| compound | system | method | remark | result |
|---|---|---|---|---|
| low-density a-InGaZnO₄ model with ρ = 5.24 g·cm⁻³ | O atom (bonded to 2 In and 1 Ga; 3.21 Å from the defect) at an O vacancy holding one H (charge -1; as H on metal; the missing O was bonded to 2 In and 1 Zn; nearest metals In at 1.6 Å, In at 1.8 Å, Zn at 2.2 Å, Zn at 2.6 Å and In at 3.4 Å) | r²SCAN | such values missed their lab check; a learned potential made the glass; metals trap two of the electrons, and in HSE06 such forms are almost never as stable as charge +1 | ¹⁷O quadrupolar coupling constant C_Q 3.81 MHz; η (EFG) 0.19 |
| amorphous oxide with a metal composition of In:Ga:Zn = 1:1:4 | O atom (bonded to 1 In and 3 Zn at 1.95 to 2.12 Å), quenched, defect-free, sample ID 4 | LAK on r2SCAN geometries | such values missed their lab check; a learned potential made the glass | ¹⁷O quadrupolar coupling constant C_Q 1.20 MHz |